Compound	Space group	System	Method	Remark	Result
Ba$_2$TiSe$_4$	-	(100)-oriented film, approximately 7 Å thick, indexed in the ordered unit cell, with S on the outermost Se sites	PBEsol	doubtful: the smearing may have much effect on the result	EA 4.09 eV
Mg3ZnS4	P-43m	-	r2SCAN	-	unit-cell parameter a 5.594 angstrom
Zr2NiP2	P63/mmc	(10-10) surface, 6.5 Å film	r2SCAN	-	calculated E$_g$ 0.00 eV
VNiGe	#11	(010) face, slab thickness = 8.1 Å	HSE06	-	electron work function 4.62 eV